Simulation summary

[DFT (r2SCAN)] BaCuSi2 (Cmcm): unit-cell edge length a = 4.606 Å, cell parameter along the b axis = 17.87 Å, lattice constant c = 4.152 Å, density = 4.997 g cm⁻³, mean nearest-neighbour distance = 2.639 Å, mean separation ⟨d⟩ between barium and its 15 closest neighbors = 3.398 Å
[DFT (r2SCAN)] orthorhombic ZrNbCN (Pmma): unit-cell edge length a = 5.426 Å, cell parameter along the b axis = 3.132 Å, lattice constant c = 5.491 Å, density = 7.479 g cm⁻³, mean nearest-neighbour distance = 2.250 Å, mean separation ⟨d⟩ between niobium and its 6 closest neighbors = 2.269 Å